With HSE06, we obtain for Al on Zn's site next to a vacancy of In in InGaZnO4 (space group P2/m) (an ordered alloy) (remark: Al_Zn–v_In can rearrange into a lower defect) a complex binding energy (energy released on pairing) for EF = Ev + Eg/2 of 0.94 eV and a complex binding energy (energy released on pairing) for n-type limit, EF = Ec of 0.94 eV.